Simulation summary

According to r2SCAN, BaNi$_2$Ge in P6$_3$/mmc, #194 has a magnetization M of 0.00 Bohr magnetons per atom.
According to r2SCAN+rVV10, Pt$_2$Te$_{13}$ in P2$_1$/m, #11 has a magnetization M of 0.00 Bohr magnetons per atom.
At the r2SCAN level, YBi$_3$O$_6$ in Ia$\bar{3}$, #206 shows a ΔE$_f$ of -1.85 eV atom⁻¹.
At the r2SCAN level, Fe$_4$Co$_3$Al in Im$\bar{3}$m, #229 shows a density ρ of 7.51 g/cm3, a formation energy ΔE$_{cp}$ relative to the most competing phases of 116 meV/atom, a cohesive energy of 4.69 eV atom⁻¹ and a density of states at the Fermi level of 0.81 per eV per atom.
According to r2SCAN, Sc5HfTi2N8 in P2/m has a shear modulus μ of 182 GPa and an elastic modulus of 434 GPa.
According to HSE06, MgZnTi$_2$O$_6$ in R3, #146 (remark: without LO-TO splitting) has a highest Γ-point phonon frequency of 722 cm-1.
At the r2SCAN level, K₂HgSnTe₄ in I4̄ shows a magnetization M of 0.00 Bohr magnetons per atom.
According to r2SCAN, with a whole hole, ThNi2Si2 in I4/mmm (element: Si, hole: whole) has a first inflection point of the Si K-edge with a full core hole of 1838.6 eV, a Si K-edge first-peak energy with a full core hole of 1843.4 eV, a Si K-edge XANES first-peak cross section (full core hole) of 0.208 Mb and an energy of the strongest Si K-edge peak (full core hole) of 1843.4 eV.
According to r2SCANh, Bi$_2$Ti$_2$O$_7$ in P4$_1$2$_1$2, #92 has a ΔE$_f$ of -2.40 eV atom⁻¹.
According to HSE06, InSb$_3$O$_6$ in C2, #5 has a theoretical energy gap of 3.38 eV.
At the r2SCAN+rVV10 level, AgCuZnGaS4 in I-4 shows a transparency bandwidth above the lowest plasmon energy of 0.85 eV, a width of the hyperbolic energy window of 0.00 eV, a C* of 9, a perceptual lightness L* of 43, an a* of -4 and a b* value of -7.
According to r2SCAN, Zr$_3$TaO$_3$NS$_4$ in P2$_1$, #4 has a ΔE$_f$ of -2.37 eV atom⁻¹.